elementary step CH2CC(O)O* + * → CHCC(O)O* + H* on Ir(100) / r2SCAN+rVV10//rev-vdW-DF2 (remark: the same calculation in rev-vdW-DF2 missed its lab check) / ETS − EIS, with the adsorbed reactant as initial state 0.44 eV
the reaction Ru(C6H6)(chd)* → Ru(chd)* + C6H6* on Ru(10-15) precovered with 5.9 O per nm², 1.69 nm² cell, chd: 1,3-cyclohexadiene / rev-vdW-DF2 (remark: this method missed its lab check on clean surfaces' barriers; the layer rearranges into a higher form than its reference, and a lower one may exist; an adsorbate's ring lies on the surface, and has nearly left its metal; the search may have missed a lower arrangement of the layer) / ETS − EIS, with the adsorbed reactant as initial state 0.32 eV
COOH* dissociation to CO2* + H* on CO/Rh(211) with 5.6 CO species/nm², 1.07 nm² cell / rev-vdW-DF2 (remark: this method missed its lab check on clean surfaces' barriers; the barrier may be too high, as the path starts above the reactants' lowest state) / ETS − EIS, with the adsorbed reactant as initial state 0.97 eV / reverse activation barrier from the separately adsorbed products 0.88 eV
reaction MoCp2Cl2* → Mo(cyclo[CCHCHCHCH])CpCl2* + H* on Mo(110) precovered with 5.7 CH3 per nm², 1.75 nm² cell / r2SCAN+rVV10//rev-vdW-DF2 (remark: the same calculation in rev-vdW-DF2 missed its lab check on clean surfaces' barriers; an adsorbed state may be short-lived) / ETS − EIS, with the adsorbed reactant as initial state 0.29 eV
*CH3CH → *CH2CH + *H on NiAl(100) (Al-terminated) / optB88-vdW//rev-vdW-DF2 (remark: the same calculation in rev-vdW-DF2 missed its lab check) / ETS − EIS, with the adsorbed reactant as initial state 0.98 eV
the reaction cyclo[C(CCH2)CCHCHCH]* → cyclo[CCCHCHCH]* + CH2C* on Co/Si-terminated CoSi2(110) / RPBE//rev-vdW-DF2 (remark: the barrier may be too low, as DFT didn't follow the whole path) / ETS − EIS, with the adsorbed reactant as initial state 1.78 eV
C–SiH3 bond scission in cyclo[CH(SiH3)CHCHCHCH]* giving (Cp)* + SiH3* on Ni/Si-terminated NiSi(010) (lattice axes b < a < c) / RPBE//rev-vdW-DF2 / ETS − EIS, with the adsorbed reactant as initial state 1.27 eV / apparent activation barrier, referenced to the gas-phase reactant 0.23 eV